Task: estimate the MS-B86bl result for PdTiNi2Ge2 (P-6m2) (on the lattice of PdCoNi2Ge2).
Answer: calculated band gap 0.0 eV

Task: estimate the PBEsol+U+SOC result for La6GdSe8 (Fm-3m, no. 225).
Answer: calculated band gap 0.0 eV

Task: estimate the r2SCANh result for ZnHfO3 (I4/mcm, no. 140).
Answer: calculated band gap 2.0 eV

Task: estimate the sX-LDA result for LaAuSe (P4/nmm, no. 129) (remark: doubtful: the gap is so narrow that the bands may be crossed or inverted).
Answer: calculated band gap 0.0 eV

Task: estimate the HSE06 result for mercuric selenide (HgSe) (P63mc, no. 186) (keeping the HgS lattice).
Answer: calculated band gap 0.0 eV
When unstrained HgSe (F-43m) is measured, the band gap is 0.0 eV (zero-gap material).

Task: estimate the OFR2 result for ordered Sn0.5Ge0.5Pb3 (Pmm2, no. 25).
Answer: calculated band gap 0.0 eV

Q: What does mBEEF give for MgSnBi2 (I-42d)?
A: The calculated band gap is 0.0 eV.

Task: estimate the HISS result for LaIrSi2 (Cmcm).
Answer: calculated band gap 0.0 eV
Measurements on it find a band gap of 0 eV (oC16 (CeNiSi2 type), a metal, no gap).